Formula  Space group  Case  Functional  Remark  Result
pristine Co(0001)  -  ordered monolayer of the carboxylic acid C19H38O2 (R-COOH → RCOO* + ½ H2, R = octadecyl)  rev-vdW-DF2  this kind of calculation missed its lab check  coverage Γ of lowest E per molecule (tested at 3.81, 4.76 and 5.44) 3.81 molecules/nm²
Ru(0001) surface with a (2×2) overlayer of O in hcp hollows at 0.25 ML coverage  -  band of the antisymmetric Ti-O stretch of O bonded to three Ru and Ti (mixed with the Ru-O stretch of O bonded to three Ru and Ti; one mode per cell) at the reacting site after the step TiCl4 → TiCl3* + Cl*, 1.0 nm² cell  r2SCAN+rVV10  the product may have lower forms  average interatomic distance in the bonds that stretch 1.869 Å; bond-projected interatomic force constant in Cartesian coordinates 10.1 eV/Å²; relative weight of the specified vibration in the band 46 %
clean Ge(001)-2×1, strained by −3.0% in its plane  -  neutral Bi atom on Ge's site, 1.20 nm² cell  rev-vdW-DF2//r2SCAN+rVV10  r2SCAN+rVV10 missed its lab check; includes a rearrangement of the surface  E$_{seg}$(9→1), top layer, negative = favourable -2.22 eV; third-layer segregation energy under a dimer row, referenced to the ninth layer, negative if favourable -0.50 eV
4H-SiC  -  complex of Cl at the C position and vanadium at the Si position, 4H polytype, charge +3, spin 1/2, on the quasi-cubic site of C and the quasi-cubic site of Si, about Cs symmetry, nucleus: C with 3 Si at 1.86 to 1.87 Å and 1 V at 1.95 Å, 1.95 Å from the atom with the most spin, mean of 2 alike  r2SCAN on HSE06 geometries  -  Voronoi spin population of the atom 0.016 electrons
cubic Y2O3  Ia-3  Zn on Y's site, on the Y site with 6 O neighbours at a mean 2.28 Å, net spin 0 μB at charge -1 and 1 μB at charge -2  HSE06 hybrid DFT  it has rearranged away from the named sites; one charge is never the lowest (negative U); from an extrapolated curve; such values missed their lab check  lattice relaxation energy in charge state -2, starting from the relaxed structure of charge state -1 1.64 eV
fluorinated m-ZrO$_{2}$ (001) surface, bridging F density 7.5 nm⁻², following replacement of 3.7 O nm⁻² at 2 F per O  -  1.07 nm² cell  r2SCAN+rVV10  -  shift of the vacuum level from the unmodified surface, relative to the potential deep in the slab 1.32 eV
Nb4N3  I4/mmm  V migration by the vacancy mechanism, on Nb's site, paired with a vacancy of Nb  optB86b-vdW on r2SCAN geometries  not checked against measurements  solute–vacancy binding energy (positive = attractive) -0.02 eV
amorphous mixed oxide of indium, gallium and zinc in the atomic proportions 2:3:1  -  O atom (bonded to 1 In and 2 Ga; 2.30 Å from the defect) at interstitial H (charge +1; as a hydroxyl; nearest metals Ga at 2.3 Å, Ga at 2.6 Å, In at 2.6 Å, In at 3.0 Å and Ga at 3.0 Å)  r2SCAN meta-GGA  such values missed their lab check; a learned potential made the glass  ¹⁷O quadrupole coupling C_Q (eQV_zz/h) 5.85 MHz; quadrupolar asymmetry 0.31
Ge(110):H (1 H per top Ge)  -  etch step (*Ge)(*GeH)2Ge• + CH2F2(g) → (*Ge)(*GeH)2GeF + CH2F(g) (the dangling bond taking F from CH2F2), 1.36 nm² cell  transition-state theory on RPBE//r2SCAN+rVV10  r2SCAN+rVV10 missed its lab check on barriers; semilocal DFT tends to lower or remove radicals' barriers  log10 of the reaction rate per free site in s⁻¹ from the gas phase at 1 Torr and 25 °C -17.8; log10 of the reaction rate per free site in s⁻¹ from the gas phase at 1 Torr and 250 °C -8.8; log10 of the reaction rate per free site in s⁻¹ from the gas phase at 1 Torr and 600 °C -3.8
freestanding TiS$_{3}$ monolayer with one inner S atom replaced by Cl  -  -  r2SCAN+rVV10  depends on the cell's size; a carrier spreads over the cell; such values missed their lab check  transition level ε(0/+) measured from the VBM 0.20 eV; transition level ε(0/+) measured down from the CBM 0.32 eV; Fermi-level position of the +1/0 charge-state transition, with the vacuum level as zero -5.39 eV
non-crystalline InGaZnO$_{4}$  -  reaction In-O + NH3 → In-NH2 + H-O of one molecule with one In-O bond, at one 2.09 Å bond picked for a low transition state, with the attacked In bonded to 5 O, and the leaving O to 1 Zn and 2 In at angles of 93° and 132° to the bond  r2SCAN on r2SCAN+rVV10 geometries  the same calculation in r2SCAN+rVV10 missed its lab check on reaction energies; a learned potential made the glass; other bonds change too; the search is unsure in glasses with a metal; includes a lasting rearrangement of the glass  reaction energy ΔE referenced to the isolated molecule and the bare glass, negative if favorable 0.60 eV
amorphous mixed oxide of indium, gallium and zinc in the atomic proportions 3:2:1  -  24 Ga atoms, defect-free, quenched sample 7  LAK on r2SCAN geometries  such values missed their lab check; a learned potential made the glass  mean absolute ⁷¹Ga quadrupolar coupling constant C_Q over all sites 16.0 MHz; average magnitude of C_Q(⁷¹Ga) for the 14 Ga atoms bonded to 4 O 16.6 MHz; average magnitude of C_Q(⁷¹Ga) for the 10 Ga atoms bonded to 5 O 15.3 MHz